Computed values

production of NCO⁻ plus SeH by dissociative attachment of a free electron to vapor-phase SeH(NCO)
functional: r²SCAN-D4//ωB97X-D3(BJ)
remark: not checked against measurements
thermochemical onset at 0 K: -0.94 eV